Calculated properties

DFT-r2SCAN predicts that AuIn3O6 [P-1] has an E_form of -1.40 eV/atom.